Calculated properties

[vdW-DF-C09] InAlN₂ (P3m1), O_{N} defect (next to 3 Al and 1 In), 1 in every 18 substituted (remark: doubtful: it includes the strain energy of another functional's geometry): substitution energy = -1.31 eV
[DFT (PBE)] Si₄Ge₃Sn (P3m1), B_{Si} defect (next to 4 Si), 1 in every 16 substituted: substitution energy = 0.92 eV
[DFT (PBE)] Li₆ZnO₄ (P4₂/nmc), Cu_{Zn} defect, 1 in every 4 substituted: substitution energy = 2.29 eV
[DFT (LDA)] alpha-Sn (Fd-3m), As_{Sn} defect, 1 in every 32 substituted (remark: doubtful): substitution energy = 0.45 eV
[PET-OMat-S (machine-learned potential)] Si₂N₂O (Cmc2₁), Al_{Si} defect, 1 in every 12 substituted: substitution energy = 0.54 eV
[optB88-vdW] Pd₂Te₂SeS (P3m1), I_{Se} defect (site 2 of 2), 1 in every 6 substituted (remark: doubtful: it includes the strain energy of another functional's geometry): substitution energy = 0.06 eV
[PBE+D3(BJ)] SnCuO₂ (P4mm), Mg_{Cu} defect, 1 in every 8 substituted: substitution energy = -3.90 eV
[DFT (PBEsol)] InN (F-43m), Mg_{In} defect, 1 in every 16 substituted (remark: doubtful: it includes the strain energy of another functional's geometry): substitution energy = -0.19 eV
[DFT (PBE)] InGaAsSb (R3m), Pb_{In} defect, 1 in every 7 substituted (remark: doubtful): substitution energy = 0.84 eV
[DFT (PBEsol)] GeSi₇ (R3m), In_{Si} defect (site 1 of 7), 1 in every 28 substituted: substitution energy = 1.16 eV
[PW91] Pb₂SnS₃ (P-3m1), Au_{Pb} defect, 1 in every 8 substituted (remark: doubtful: it includes the strain energy of another functional's geometry): substitution energy = 2.34 eV
[DFT (r2SCAN)] hcp Zn (P63/mmc), Ga substituting for Zn, 1 in 36 (remark: doubtful): substitution energy = 0.33 eV